Computed values

Calculations on Ca_Ba (site 2 of 2) in Ba3ZrFe2O9 in P-3m1 (substituted fraction x = 1/9) with MS1 (remark: doubtful: it includes the strain energy of another functional's geometry) yield a ΔE_sub of -1.98 eV.
Calculations on As substituting for S (site 3 of 5) in Zn7S5Te2 in P1 (1 in 10) with mBEEF (remark: doubtful: it includes the strain energy of another functional's geometry) yield a ΔE_sub of 2.19 eV.
Calculations on Al_Si (5-fold site) in TbIrSi3 in I4mm (substituted fraction x = 1/15) with r2SCAN meta-GGA yield a ΔE_sub of 0.32 eV.
Calculations on a vanadium-on-magnesium substitution in chalcopyrite MgGeP2 (substituted fraction x = 1/8) with PET-OMat-S+D3(BJ) (machine-learned potential) yield a ΔE_sub of 1.67 eV.